| formula | system | theory | remark | shortest bond from adsorbate Cl to surface Mo [Å] | shortest bond from adsorbate W to surface Mo [Å] | maximum change in W–Cl bond length upon adsorption [Å] |
|---|---|---|---|---|---|---|
| WCl₅ adsorbed on the bare (110) facet of Mo | associative (non-dissociative) adsorption at 0.89 nm⁻² | r²SCAN+rVV10 | at best metastable, as a reacted form is lower in r2SCAN+rVV10 | 2.42 | 2.59 | 0.236 |